DFT results

According to r2SCAN+rVV10 shifted to the HSE06 gap, MgGeS3 (space group P2_1/c, #14) has a direct absorption edge (α = 1 μm⁻¹) of 3.75 eV, a calculated E_onset − E_g of 0.19 eV, a direct absorption edge (α = 10 μm⁻¹) of 4.19 eV, an absorption coefficient at 589 nm from direct transitions of 0.00 per μm and an ideal solar cell efficiency for a 0.5 μm thick absorber with direct absorption only of 0.4 %.

According to r2SCAN shifted to the HSE06 gap, indium titanium oxide (In2TiO5) (space group Pnma, #62) has a direct absorption edge (α = 1 μm⁻¹) of 3.89 eV, a calculated E_onset − E_g of 0.19 eV, a direct absorption edge (α = 10 μm⁻¹) of 4.80 eV, an absorption coefficient at 589 nm from direct transitions of 0.00 per μm and an ideal solar cell efficiency for a 0.5 μm thick absorber with direct absorption only of 0.2 %.

At the r2SCAN+rVV10 shifted to the HSE06 gap level, PbMo2O5(SeO3)2 (space group P-1, #2) shows a direct absorption edge (α = 1 μm⁻¹) of 3.46 eV, a calculated E_onset − E_g of 0.19 eV, a direct absorption edge (α = 10 μm⁻¹) of 4.33 eV, an absorption coefficient at 589 nm from direct transitions of 0.00 per μm and an ideal solar cell efficiency for a 0.5 μm thick absorber with direct absorption only of 1.3 %.

According to r2SCAN shifted to the HSE06 gap, CsZnP3O9 (space group R3, #146) has a direct absorption edge (α = 1 μm⁻¹) of 7.56 eV, a calculated E_onset − E_g of 0.54 eV, a direct absorption edge (α = 10 μm⁻¹) of 8.74 eV, an absorption coefficient at 589 nm from direct transitions of 0.00 per μm and an ideal solar cell efficiency for a 0.5 μm thick absorber with direct absorption only of 0.0 %.

According to r2SCAN+U shifted to the HSE06 gap, calcium chromium tantalum oxide (Ca2CrTaO6) (space group P2_1/c, #14) has a direct absorption edge (α = 1 μm⁻¹) of 4.67 eV, a calculated E_onset − E_g of 0.50 eV, a direct absorption edge (α = 10 μm⁻¹) of 5.29 eV, an absorption coefficient at 589 nm from direct transitions of 0.00 per μm and an ideal solar cell efficiency for a 0.5 μm thick absorber with direct absorption only of 0.0 %.

According to r2SCAN shifted to the HSE06 gap, Na3Gd(CO3)3 (space group Ama2, #40) has a direct absorption edge (α = 1 μm⁻¹) of 6.87 eV, a calculated E_onset − E_g of 0.11 eV, a direct absorption edge (α = 10 μm⁻¹) of 8.29 eV, an absorption coefficient at 589 nm from direct transitions of 0.00 per μm and an ideal solar cell efficiency for a 0.5 μm thick absorber with direct absorption only of 0.0 %.

At the r2SCAN+U shifted to the HSE06 gap level, lithium manganese chromium fluoride (Li2MnCrF6) (space group P1, #1) shows a direct absorption edge (α = 1 μm⁻¹) of 5.47 eV, a calculated E_onset − E_g of 1.48 eV, a direct absorption edge (α = 10 μm⁻¹) of 8.38 eV, an absorption coefficient at 589 nm from direct transitions of 0.00 per μm and an ideal solar cell efficiency for a 0.5 μm thick absorber with direct absorption only of 0.0 %.

At the r2SCAN shifted to the HSE06 gap level, RbPH2 (space group C2/c, #15) shows a direct absorption edge (α = 1 μm⁻¹) of 2.99 eV, a calculated E_onset − E_g of 0.03 eV, a direct absorption edge (α = 10 μm⁻¹) of 3.92 eV, an absorption coefficient at 589 nm from direct transitions of 0.00 per μm and an ideal solar cell efficiency for a 0.5 μm thick absorber with direct absorption only of 4.4 %.

At the r2SCAN+rVV10 shifted to the HSE06 gap level, MgH4S2I2 (space group Cmm2, #35) shows a direct absorption edge (α = 1 μm⁻¹) of 4.91 eV, a calculated E_onset − E_g of 0.16 eV, a direct absorption edge (α = 10 μm⁻¹) of 5.26 eV, an absorption coefficient at 589 nm from direct transitions of 0.00 per μm and an ideal solar cell efficiency for a 0.5 μm thick absorber with direct absorption only of 0.0 %.

According to r2SCAN shifted to the HSE06 gap, KSn2(AsO4)3 (space group R-3c) has a direct absorption edge (α = 1 μm⁻¹) of 5.24 eV, a calculated E_onset − E_g of 1.07 eV, a direct absorption edge (α = 10 μm⁻¹) of 5.84 eV, an absorption coefficient at 589 nm from direct transitions of 0.00 per μm and an ideal solar cell efficiency for a 0.5 μm thick absorber with direct absorption only of 0.0 %.

According to r2SCAN+rVV10 shifted to the HSE06 gap, C5H6AgN3O3 (space group P1) has a direct absorption edge (α = 1 μm⁻¹) of 3.80 eV, a calculated E_onset − E_g of 0.16 eV, a direct absorption edge (α = 10 μm⁻¹) of 4.20 eV, an absorption coefficient at 589 nm from direct transitions of 0.00 per μm and an ideal solar cell efficiency for a 0.5 μm thick absorber with direct absorption only of 0.4 %.

At the r2SCAN+rVV10 shifted to the HSE06 gap level, C18H24CdN10O6 (space group P-1, #2) shows a direct absorption edge (α = 1 μm⁻¹) of 4.74 eV, a calculated E_onset − E_g of 0.08 eV, a direct absorption edge (α = 10 μm⁻¹) of 5.79 eV, an absorption coefficient at 589 nm from direct transitions of 0.00 per μm and an ideal solar cell efficiency for a 0.5 μm thick absorber with direct absorption only of 0.0 %.

At the r2SCAN shifted to the HSE06 gap level, otavite (CdCO3) (space group R-3c, #167) shows a direct absorption edge (α = 1 μm⁻¹) of 5.99 eV, a calculated E_onset − E_g of 1.25 eV, a direct absorption edge (α = 10 μm⁻¹) of 6.71 eV, an absorption coefficient at 589 nm from direct transitions of 0.00 per μm and an ideal solar cell efficiency for a 0.5 μm thick absorber with direct absorption only of 0.0 %.

According to r2SCAN+rVV10 shifted to the HSE06 gap, KAuH2Cl8 (space group P-1, #2) has a direct absorption edge (α = 1 μm⁻¹) of 3.37 eV, a calculated E_onset − E_g of 0.43 eV, a direct absorption edge (α = 10 μm⁻¹) of 3.84 eV, an absorption coefficient at 589 nm from direct transitions of 0.00 per μm and an ideal solar cell efficiency for a 0.5 μm thick absorber with direct absorption only of 2.7 %.

At the r2SCAN+rVV10 shifted to the HSE06 gap level, cesium dysprosium tin bromide (CsDySnBr6) (space group P312, #149) (remark: 4f levels left out) shows a direct absorption edge (α = 1 μm⁻¹) of 4.19 eV, a calculated E_onset − E_g of 0.01 eV, a direct absorption edge (α = 10 μm⁻¹) of 4.28 eV, an absorption coefficient at 589 nm from direct transitions of 0.00 per μm and an ideal solar cell efficiency for a 0.5 μm thick absorber with direct absorption only of 0.0 %.

At the r2SCAN+rVV10 shifted to the HSE06 gap level, GaSnCl3 (space group R-3) shows a direct absorption edge (α = 1 μm⁻¹) of 3.92 eV, a calculated E_onset − E_g of 0.15 eV, a direct absorption edge (α = 10 μm⁻¹) of 4.21 eV, an absorption coefficient at 589 nm from direct transitions of 0.00 per μm and an ideal solar cell efficiency for a 0.5 μm thick absorber with direct absorption only of 0.1 %.

At the r2SCAN shifted to the HSE06 gap level, strontium rhodium tantalum oxide (Sr4RhTaO8) (space group Cmmm, #65) shows a direct absorption edge (α = 1 μm⁻¹) of 4.45 eV, a calculated E_onset − E_g of 0.94 eV, a direct absorption edge (α = 10 μm⁻¹) of 4.96 eV, an absorption coefficient at 589 nm from direct transitions of 0.00 per μm and an ideal solar cell efficiency for a 0.5 μm thick absorber with direct absorption only of 0.0 %.

At the r2SCAN shifted to the HSE06 gap level, Ba2InPuO6 (space group P-1) shows a direct absorption edge (α = 1 μm⁻¹) of 3.26 eV, a calculated E_onset − E_g of 0.55 eV, a direct absorption edge (α = 10 μm⁻¹) of 4.01 eV, an absorption coefficient at 589 nm from direct transitions of 0.00 per μm and an ideal solar cell efficiency for a 0.5 μm thick absorber with direct absorption only of 3.4 %.

At the r2SCAN+U shifted to the HSE06 gap level, cobalt titanium oxide (CoTiO3) (space group R-3, #148) shows a direct absorption edge (α = 1 μm⁻¹) of 3.74 eV, a calculated E_onset − E_g of 0.07 eV, a direct absorption edge (α = 10 μm⁻¹) of 3.96 eV, an absorption coefficient at 589 nm from direct transitions of 0.00 per μm and an ideal solar cell efficiency for a 0.5 μm thick absorber with direct absorption only of 0.5 %.

According to r2SCAN shifted to the HSE06 gap, cesium palladium fluoride (Cs3PdF6) (space group P4/mnc, #128) has a direct absorption edge (α = 1 μm⁻¹) of 3.05 eV, a calculated E_onset − E_g of 0.14 eV, a direct absorption edge (α = 10 μm⁻¹) of 3.45 eV, an absorption coefficient at 589 nm from direct transitions of 0.00 per μm and an ideal solar cell efficiency for a 0.5 μm thick absorber with direct absorption only of 1.5 %.

At the r2SCAN+rVV10 shifted to the HSE06 gap level, C10H6O6 (space group C2/c, #15) shows a direct absorption edge (α = 1 μm⁻¹) of 3.24 eV, a calculated E_onset − E_g of 0.02 eV, a direct absorption edge (α = 10 μm⁻¹) of 3.29 eV, an absorption coefficient at 589 nm from direct transitions of 0.00 per μm and an ideal solar cell efficiency for a 0.5 μm thick absorber with direct absorption only of 2.5 %.

According to r2SCAN+U shifted to the HSE06 gap, MnP3O9 (space group Pccn, #56) has a direct absorption edge (α = 1 μm⁻¹) of 3.38 eV, a calculated E_onset − E_g of 0.24 eV, a direct absorption edge (α = 10 μm⁻¹) of 4.35 eV, an absorption coefficient at 589 nm from direct transitions of 0.00 per μm and an ideal solar cell efficiency for a 0.5 μm thick absorber with direct absorption only of 1.6 %.

At the r2SCAN shifted to the HSE06 gap level, K2Zr(OH)6 (space group R-3, #148) shows a direct absorption edge (α = 1 μm⁻¹) of 7.15 eV, a calculated E_onset − E_g of 0.06 eV, a direct absorption edge (α = 10 μm⁻¹) of 7.17 eV, an absorption coefficient at 589 nm from direct transitions of 0.00 per μm and an ideal solar cell efficiency for a 0.5 μm thick absorber with direct absorption only of 0.0 %.

At the r2SCAN shifted to the HSE06 gap level, LiPbP3O9 (space group P-1, #2) shows a direct absorption edge (α = 1 μm⁻¹) of 6.37 eV, a calculated E_onset − E_g of 0.26 eV, a direct absorption edge (α = 10 μm⁻¹) of 6.53 eV, an absorption coefficient at 589 nm from direct transitions of 0.00 per μm and an ideal solar cell efficiency for a 0.5 μm thick absorber with direct absorption only of 0.0 %.